DFT results

Task: estimate the PBEsol result for InGa2P3 (space group Imm2) (ε_biax = +2% in the (001) plane).
Answer: distance from Ga to its farthest first-shell neighbor 2.394 angstrom and out-of-plane strain ε_⊥ for the (001) orientation -1.949 %

Task: estimate the PBE result for α-Ga4GeO8 (at 3 gigapascals).
Answer: distance from Ga to its farthest first-shell neighbor 2.096 angstrom and volumetric change -2.048 %

Task: estimate the r2SCAN result for InGa2AlSb4 (space group Pmm2) (ε_biax = -0.8% in the (001) plane).
Answer: distance from Ga to its farthest first-shell neighbor 2.669 angstrom and out-of-plane strain ε_⊥ for the (001) orientation 0.739 %

Task: estimate the PBE result for YInGa2O6 (space group Cm) (+1.2% uniaxial strain along [100]).
Answer: distance from Ga to its farthest first-shell neighbor 2.180 angstrom and average strain perpendicular to the loading direction -0.333 %

Q: What does PBEsol give for In2Ga4P5As (space group Cm) (uniaxial strain ε = -1.2% along [100])?
A: The distance from Ga to its farthest first-shell neighbor is 2.415 angstrom and the average strain perpendicular to the loading direction is 0.301 %.

Task: estimate the PBEsol result for ordered Ga0.25Al0.75N (space group C2/m) (ε_biax = +2% in the (001) plane).
Answer: distance from Ga to its farthest first-shell neighbor 1.931 angstrom and out-of-plane strain ε_⊥ for the (001) orientation -1.200 %

Task: estimate the rev-vdW-DF2 result for GaB3N2As2 (space group Pmm2).
Answer: distance from Ga to its farthest first-shell neighbor 1.811 angstrom

Q: What does PBEsol give for YSc5GaN7 (space group Cm) (ε_biax = +2.4% in the (001) plane)?
A: The distance from Ga to its farthest first-shell neighbor is 2.279 angstrom and the out-of-plane strain ε_⊥ for the (001) orientation is -1.698 %.

Q: What does PBEsol give for Ga2AlP3 (space group Cmc21) (ε_biax = +2.4% in the (100) plane)?
A: The distance from Ga to its farthest first-shell neighbor is 2.409 angstrom and the out-of-plane strain ε_⊥ for the (100) orientation is -1.264 %.

Q: What does PBE give for GaInAsSb (space group Pmm2) (uniaxial strain ε = +1% along [010])?
A: The distance from Ga to its farthest first-shell neighbor is 2.689 angstrom and the average strain perpendicular to the loading direction is -0.245 %.

Q: What does PBEsol give for Hf2Au3Ga3 (space group Amm2) (uniaxial strain ε = -1.6% along [001])?
A: The distance from Ga to its farthest first-shell neighbor is 3.188 angstrom and the average strain perpendicular to the loading direction is 0.657 %.

Task: estimate the PBE result for In5GaAs6 (space group Pm) (ε_biax = -1.5% in the (010) plane).
Answer: distance from Ga to its farthest first-shell neighbor 2.568 angstrom and out-of-plane strain ε_⊥ for the (010) orientation 1.155 %

Q: What does PBEsol give for Ga3NPAs (space group Cm) (-1% biaxial strain in the (001) plane)?
A: The distance from Ga to its farthest first-shell neighbor is 2.417 angstrom and the out-of-plane strain ε_⊥ for the (001) orientation is 0.833 %.

Q: What does PBE+D3(BJ) give for LiGaCl4 (space group C2/m) (+3% uniaxial strain along [010])?
A: The distance from Ga to its farthest first-shell neighbor is 2.485 angstrom and the average strain perpendicular to the loading direction is -0.696 %.

Q: What does PBEsol give for ScGaSi2O7 (space group C2) (at 15 GPa)?
A: The distance from Ga to its farthest first-shell neighbor is 2.006 angstrom and the volumetric change is -7.841 %.

Q: What does PBEsol give for Ga2Al2GeO8 (space group C2/m) (uniaxial strain ε = +2% along [001])?
A: The distance from Ga to its farthest first-shell neighbor is 1.882 angstrom and the average strain perpendicular to the loading direction is -0.715 %.

Q: What does PBEsol give for InGa5P3As3 (space group Pm) (uniaxial strain ε = +1% along [001])?
A: The distance from Ga to its farthest first-shell neighbor is 2.471 angstrom and the average strain perpendicular to the loading direction is -0.257 %.

Q: What does PBE give for Ga7P6As (space group Imm2) (uniaxial strain ε = +1% along [100])?
A: The distance from Ga to its farthest first-shell neighbor is 2.471 angstrom and the average strain perpendicular to the loading direction is -0.219 %.

Q: What does r2SCAN give for Ga6AsSb5 (space group Cm) (-1% biaxial strain in the (001) plane)?
A: The distance from Ga to its farthest first-shell neighbor is 2.668 angstrom and the out-of-plane strain ε_⊥ for the (001) orientation is 0.524 %.

Task: estimate the PBEsol result for Ga3AlP3As (space group Cm) (-3% uniaxial strain along [010]).
Answer: distance from Ga to its farthest first-shell neighbor 2.439 angstrom and average strain perpendicular to the loading direction 0.703 %

Task: estimate the PBEsol result for ScGaAl6N8 (space group C2/m) (ε_biax = +1.5% in the (100) plane).
Answer: distance from Ga to its farthest first-shell neighbor 2.120 angstrom and out-of-plane strain ε_⊥ for the (100) orientation -1.119 %

Q: What does PBE give for gallium (space group Cmce) (ε_biax = +3.6% in the (100) plane) (remark: doubtful)?
A: The distance from Ga to its farthest first-shell neighbor is 2.818 angstrom.

Q: What does PBEsol give for In2AlGaO6 (space group Cm) (ε_biax = +1.5% in the (100) plane)?
A: The distance from Ga to its farthest first-shell neighbor is 1.921 angstrom and the out-of-plane strain ε_⊥ for the (100) orientation is -1.349 %.

Task: estimate the r2SCAN result for ordered In0.5Ga0.5Se (space group I222).
Answer: distance from Ga to its farthest first-shell neighbor 3.477 angstrom

Q: What does PBEsol give for Ga5AlP6 (space group Cm) (ε_biax = -2% in the (001) plane)?
A: The distance from Ga to its farthest first-shell neighbor is 2.351 angstrom and the out-of-plane strain ε_⊥ for the (001) orientation is 0.996 %.

Task: estimate the PBE result for ordered In0.5Ga1.5O3 (space group Cm) (ε_biax = -1% in the (010) plane).
Answer: distance from Ga to its farthest first-shell neighbor 2.142 angstrom and out-of-plane strain ε_⊥ for the (010) orientation 0.632 %

Task: estimate the PBE result for ScGaAl2N4 (space group Cm) (ε_biax = +1.6% in the (010) plane).
Answer: distance from Ga to its farthest first-shell neighbor 2.063 angstrom and out-of-plane strain ε_⊥ for the (010) orientation -1.015 %

Task: estimate the LDA result for Fe2GaAs (space group P21) (ε_biax = -2% in the (001) plane).
Answer: distance from Ga to its farthest first-shell neighbor 2.880 angstrom and out-of-plane strain ε_⊥ for the (001) orientation 2.137 %

Task: estimate the PBEsol result for In4Ga2P3Sb3 (space group Cm) (-1.6% biaxial strain in the (001) plane).
Answer: distance from Ga to its farthest first-shell neighbor 2.668 angstrom and out-of-plane strain ε_⊥ for the (001) orientation 1.407 %

Task: estimate the r2SCAN result for ordered In0.6Ga0.4Sb (space group Cm) (uniaxial strain ε = +2.4% along [100]).
Answer: distance from Ga to its farthest first-shell neighbor 2.720 angstrom

Q: What does PBEsol give for InGaPAs (space group I212121) (-0.5% uniaxial strain along [010])?
A: The distance from Ga to its farthest first-shell neighbor is 2.473 angstrom and the average strain perpendicular to the loading direction is 0.169 %.

Task: estimate the r2SCAN result for β-HGaO2 (space group Pmn21).
Answer: distance from Ga to its farthest first-shell neighbor 2.128 angstrom